## monoclinic beryllium zinc mercury telluride (BeZnHg3Te5) (Pm, #6)
r2SCAN results
ΔH<sub>f</sub>: -0.26 eV per atom

## K2Li2ThS4 (C2/m), (010) surface, 6.2 Å film
HISS results
computed E<sub>g</sub>: 2.57 eV

## Sc<sub>5</sub>Te<sub>3</sub> (P-31m, trigonal), Lu incorporated on the Sc sublattice (5-fold site), 1-in-30 replacement
optB88-vdW results
near-Fermi-level density of states (DOS, window half-width ≈ 0.4 eV): 0.907 states/eV per atom

## YAuO<sub>2</sub> (P6<sub>3</sub>/mmc, hexagonal), neutral Y vacancy defect, 32-atom supercell, elemental reference states
PBEsol results
ΔE<sub>f</sub>: 11.92 eV